Computed values

[HSE06 hybrid DFT] V_O + H + F near the a-SiO₂/a-InGaZnO₄ interface (model 2), at a depth of 2.3 Å in amorphous InGaZnO₄ from interface 1 (remark: one site in one model; the defect moves or rebonds away from this site; an unsure charge correction; a lower structure may be missing; not checked against measurements): binding energy (positive if bound) relative to a free H atom and a free F atom (charge +2 before and after) = 6.10 eV, binding energy (positive if bound) relative to a free H atom and a free F atom (Fermi level at the VBM of amorphous InGaZnO4) = 6.10 eV, binding energy (positive if bound) relative to a free H atom and a free F atom (Fermi level at mid-gap of amorphous InGaZnO4) = 6.10 eV, binding energy (positive if bound) relative to a free H atom and a free F atom (Fermi level at the CBM of amorphous InGaZnO4) = 6.10 eV
[r2SCAN meta-GGA] O vacancy with added H and F near the a-Al₂O₃/a-InGaZnO₄ interface, at a depth of 0.7 Å in amorphous InGaZnO₄ from interface 2 (remark: one site in one model; a lower structure may be missing; an unsure charge correction; not checked against measurements): binding energy (positive if bound) relative to a free H atom and a free F atom (charge +2 before and after) = 9.23 eV, binding energy (positive if bound) relative to a free H atom and a free F atom (Fermi level at the VBM of amorphous InGaZnO4) = 9.23 eV, binding energy (positive if bound) relative to a free H atom and a free F atom (Fermi level at mid-gap of amorphous InGaZnO4) = 9.23 eV, binding energy (positive if bound) relative to a free H atom and a free F atom (Fermi level at the CBM of amorphous InGaZnO4) = 9.23 eV